Simulation summary

* α-Si₃N₄, +1.8% [0001]/[11̄00] shear strain: GFN1-xTB (tight binding) (remark: doubtful) hole effective mass (harmonic mean over directions) 2.510 m_0
* hexagonal La2O2S (space group P-3m1), -1.2% uniaxial strain along [0001]: PBEsol hole effective mass (harmonic mean over directions) 1.653 m_0, strain energy 1.132 meV per atom, uniaxial stress (tension positive) -1.486 GPa
* AlIn₂P₂As (space group I4̄m2, no. 119): PBE hole effective mass (harmonic mean over directions) 0.146 m_0, isotropic shear modulus μ (Hill approximation) 32.95 GPa, Hill-averaged Young's modulus 84.04 GPa, C11 114.6 GPa, C12 26.50 GPa
* baddeleyite-type TiO2 (space group P21/c), -0.5% biaxial strain in the (010) plane: PBEsol (remark: doubtful) hole effective mass (harmonic mean over directions) 1.591 m_0; vs experiment: unstrained TiO2 (anatase, I41/amd): hole mass 0.8 m_e (298 K)
* BaAlGaO₃Br₂ (space group P6̄2c, no. 190): AM05 (remark: doubtful) hole effective mass (harmonic mean over directions) 0.734 m_0
* cubic K₂Sn₂O₃, (111) biaxial strain, ε = +0.8%: PBEsol hole effective mass (harmonic mean over directions) 0.209 m_0, strain energy 0.289 meV per atom, half-trace of the in-plane stress tensor (compression negative) 0.451 GPa
* Ba2Bi2O2Se3 (space group C2/m), -0.75% uniaxial strain along [010]: PBEsol (remark: doubtful) hole effective mass (harmonic mean over directions) 0.564 m_0
* Sr₂H₃I (space group P3̄m1, no. 164), +2% [11̄00] uniaxial strain: LDA hole effective mass (harmonic mean over directions) 0.266 m_0, strain energy 1.182 meV per atom, uniaxial stress (tension positive) 1.153 GPa
* ordered Sn₀.₅Ge₀.₅S (space group Pmc2₁, no. 26): rev-vdW-DF2 hole effective mass (harmonic mean over directions) 0.782 m_0
* ordered Ga₀.₈Al₀.₂N (space group I4̄m2, no. 119), (100) biaxial strain, ε = -0.75%: PBEsol hole effective mass (harmonic mean over directions) 0.436 m_0, strain energy 1.534 meV per atom, half-trace of the in-plane stress tensor (compression negative) -2.999 GPa
* YSc₂Ga₂N₅ (space group R3m, no. 160), using the YSc₂In₂N₅ cell parameters: RPBE hole effective mass (harmonic mean over directions) 0.634 m_0
* scheelite-type HfGeO₄, +4.5% [100]/[001] shear strain: PBEsol (remark: doubtful) hole effective mass (harmonic mean over directions) 1.307 m_0